Ge7C [P3m1] by PBEsol → formation enthalpy 0.35 eV/atom
monoclinic InSe [C2/m] by HSE06@PBE → theoretical energy band gap 1.55 eV [experimental value: InSe (hexagonal): band gap 1.32 eV (30 K)]